Simulation summary

An In atom (bonded to 6 O; to 5 O without the defect; 3.70 Å from the defect) at an O vacancy (charge +2; the missing O was bonded to 4 In and 1 Zn; nearest metals Zn at 2.3 Å, In at 2.4 Å, In at 2.4 Å, In at 2.5 Å and In at 2.8 Å) in amorphous indium zinc oxide with an atomic In:Zn ratio of 2:1 was studied in DFT (r2SCAN) (remark: not checked against measurements; a learned potential made the glass; includes a lasting rearrangement of the glass; without the cell's charged background, about 0.2 eV higher per unit of positive charge; with the core hole its sign may differ), where its In 1s XPS binding energy shift (initial-state approximation) referenced to the mean of all In sites in the defect-free film equals 0.01 eV and its initial-state chemical shift of the In 1s XPS binding energy from the same atom's defect-free value equals -0.08 eV.

An In atom (bonded to 6 O; 3.91 Å from the defect) at an O vacancy (charge 0; the missing O was bonded to 3 In; nearest metals In at 1.8 Å, In at 1.9 Å, In at 2.4 Å, Zn at 3.0 Å and In at 3.8 Å) in amorphous indium zinc oxide with an atomic In:Zn ratio of 5:1 was studied in DFT (r2SCAN) (remark: not checked against measurements; a learned potential made the glass; with the core hole its sign may differ), where its In 1s XPS binding energy shift (initial-state approximation) referenced to the mean of all In sites in the defect-free film equals -0.15 eV and its initial-state chemical shift of the In 1s XPS binding energy from the same atom's defect-free value equals -0.04 eV.

Within DFT (r2SCAN), an In atom (bonded to 5 O; 2.56 Å from the defect) at interstitial H (charge +1; as a hydroxyl; nearest metals In at 2.6 Å, Ga at 2.6 Å, Ga at 2.7 Å, In at 2.9 Å and In at 2.9 Å) in amorphous indium gallium oxide with an atomic In:Ga ratio of 3:1 (remark: not checked against measurements; a learned potential made the glass; without the cell's charged background, about 0.2 eV higher per unit of positive charge; with the core hole its sign may differ) is found to have an In 1s XPS binding energy shift (initial-state approximation) referenced to the mean of all In sites in the defect-free film of -0.01 eV and an initial-state chemical shift of the In 1s XPS binding energy from the same atom's defect-free value of 0.32 eV.

An In atom (bonded to 6 O; 3.78 Å from the defect) at interstitial H (charge -1; as H on metal; nearest metals Zn at 1.7 Å, Ga at 1.9 Å, Zn at 2.4 Å, Ga at 2.5 Å and In at 3.4 Å) in amorphous indium gallium zinc oxide with an atomic ratio of In:Ga:Zn = 1:2:1 was studied in DFT (r2SCAN) (remark: not checked against measurements; a learned potential made the glass; usually not the lowest form at this charge; without the cell's charged background, about 0.2 eV higher per unit of positive charge; with the core hole its sign may differ), where its In 1s XPS binding energy shift (initial-state approximation) referenced to the mean of all In sites in the defect-free film equals -0.34 eV and its initial-state chemical shift of the In 1s XPS binding energy from the same atom's defect-free value equals -0.03 eV.